DFT results

With r²SCAN, we obtain for boundary diffusion of Pd in fcc Rh along the Σ11 (113)[1-10] symmetric tilt boundary (remark: this method missed its lab check) a segregation energy from its most stable site in bulk Rh (negative if bound) of -0.17 eV.